DFT results

hexagonal La1 Pd6 Si4 in P6̄m2 was studied in r²SCAN, where its shear modulus G equals 53.2 GPa, its Young's modulus (Y) equals 144 GPa, its Poisson's ratio σ equals 0.35, its density equals 8.52 g/cm³, its modulus of hydrostatic compression equals 165 GPa and its A^U equals 0.01. Within r2SCAN+U shifted to the HSE06 gap, orthorhombic Br1 F2 U1 in Cmcm is found to have an index of refraction for a-polarized light (589 nm) of 1.88, a refractive index along the b axis at 589 nm of 2.00 and a refractive index along the c axis at 589 nm of 1.81. Within r²SCAN, Mg2Rh4Pt2B in I4/mmm is found to have a stiffness coefficient c11 of 323 GPa, a stiffness coefficient c12 of 124 GPa, a stiffness coefficient c13 of 158 GPa, a stiffness coefficient c33 of 303 GPa, a stiffness coefficient c44 of 91.5 GPa and a stiffness coefficient c66 of 76.9 GPa. tetragonal N5 Sc4 Ti1 in I4/mmm was studied in r²SCAN, where its reflectivity at 450 nm equals 30 %, its reflectivity at 550 nm equals 28 %, its reflectivity at 633 nm equals 20 % and its reflectivity at 650 nm equals 19 %.